DFT-HSE06 predicts that HfW3Se4Te4 (Pmm2) has a density of states within about 0.4 eV of the Fermi level of 0.216 states/eV per atom. WC predicts that TaNi6Cu (P-6m2) has a density of states within about 0.2 eV of the Fermi level of 0.983 states/eV per atom.